{"compound": "BiSbTeSe2", "system": "sheet", "method": "PBE+D3(BJ)", "remark": "doubtful: it includes the strain energy of another functional's geometry", "alloy formation energy referenced to the corresponding BiSbTe3 and BiSbSe3 sheets [meV atom⁻¹]": 20.52}
{"compound": "Bi2Sb2Te5Se", "system": "sheet", "method": "PBE", "alloy formation energy referenced to the corresponding BiSbTe3 and BiSbSe3 sheets [meV atom⁻¹]": 5.258}